We ran DFT-HSE06 on LaNiPuO₆ in P3̄1c and found that its theoretical electronic band gap is 2.7 eV.
When Yb3Pd2Ga9 in Immm is calculated with DFT-r2SCAN, the theoretical electronic band gap is 0.0 eV.
We ran DFT-HSE06 on Am₂BrF₄ in R3̄m and found that its theoretical electronic band gap is 0.0 eV.
We ran DFT-HSE06 on Tl₂SI₆ in Fm3̄m and found that its theoretical electronic band gap is 0.7 eV.
We ran DFT-r2SCAN on Sr₃In₈ in Immm and found that its theoretical electronic band gap is 0.0 eV.
When La₂FeN₂ in I4/mmm is calculated with DFT-r2SCAN, the theoretical electronic band gap is 0.0 eV.
We ran DFT-HSE06 on C₁₄H₁₈N₂O₅Zn in C2/c and found that its theoretical electronic band gap is 3.5 eV.
When BaSrSi in P4/nmm is calculated with DFT-HSE06, the theoretical electronic band gap is 0.3 eV.
We ran r2SCAN+rVV10 on TlPbSeCl in R3m and found that its theoretical electronic band gap is 1.2 eV.
When Ca₂NiZn₃Ga₄ in P4̄m2 is calculated with DFT-r2SCAN, the theoretical electronic band gap is 0.0 eV.
We ran DFT-HSE06 on Ba₂FeNi₂N₂ in Cmce and found that its theoretical electronic band gap is 0.0 eV.
When NaBaNdSi₃O₉ in P2₁2₁2₁ is calculated with DFT-HSE06 (remark: 4f levels left out), the theoretical electronic band gap is 6.6 eV.
When Y₂GeO₅ in C2/c is calculated with DFT-HSE06, the theoretical electronic band gap is 5.9 eV.
We ran DFT-r2SCAN on MoRhPt2 in Pmm2 and found that its theoretical electronic band gap is 0.0 eV.
We ran DFT-HSE06 on BaAgW₂O₈ in P1̄ and found that its theoretical electronic band gap is 1.6 eV.
When Cs₂LiCo(CN)₆ in Fm3̄m is calculated with DFT-HSE06, the theoretical electronic band gap is 6.8 eV.